Calculated properties

bilayer BaSbSe2F / r2SCAN+rVV10 / work of separation 0.335 J/m² / shear stiffness 13.1 GPa/nm / gap between the layers' outermost nuclei 3.235 Å
cubic HfC(100) on a B3 BeTe(110) substrate / r2SCAN+rVV10 (remark: this method failed a lab check: work of separation) / work of separation 0.77 J/m²
Cu(111)/MnP-type NiGe(111) / r2SCAN+rVV10 / work of separation 2.70 J/m² / work of adhesion (at most twice the metal's surface energy) 2.70 J/m² / contact angle 63 degrees / spacing 1.95 Å
hexagonal C(0001) on a rhombohedral InGaZnO4(11-20) substrate / r2SCAN+rVV10 (remark: this method failed a lab check: work of separation) / work of separation 0.37 J/m²
rhombohedral Ba3As2O8(0001) on a cubic ZrO2(111) substrate / r2SCAN+rVV10 / work of separation 0.33 J/m² / shortest distance across 2.92 Å / interface dipole -0.34 eV
cubic MgAl2O4(110) on an orthorhombic RbO(001) substrate / r2SCAN+rVV10 / work of separation 0.75 J/m² / shortest distance across 1.82 Å / interface dipole 2.60 eV
trigonal MgO2H2(0001) on a cuprite Cu2O(111) substrate / r2SCAN+rVV10 / work of separation 0.70 J/m² / shortest distance across 1.80 Å / interface dipole -3.29 eV
orthorhombic Cu3Ge(100) on an orthorhombic Ag2SiO3(010) substrate / r2SCAN+rVV10 (remark: this method failed a lab check: work of separation) / work of separation 1.63 J/m²
monoclinic La2Si2O7(100) on an orthorhombic Ag2BaSnSe4(010) substrate / r2SCAN+rVV10 / work of separation 0.43 J/m² / shortest distance across 2.63 Å / interface dipole -1.69 eV
Ir(001)/C49-type HfSi2(111) / r2SCAN+rVV10 (remark: this method failed its lab check) / work of separation 5.16 J/m² / work of adhesion (at most twice the metal's surface energy) 5.16 J/m² / contact angle 63 degrees
P63/mmc Ti3Al(10-10) on P212121 BaGeO3(001) / r2SCAN+rVV10 (remark: this method failed a lab check: work of separation) / work of separation 1.90 J/m²
SiC(110) [F-43m] on a chalcopyrite AgGaTe2(110) substrate / r2SCAN+rVV10 / work of separation 1.20 J/m² / shortest distance across 2.03 Å / interface dipole 0.39 eV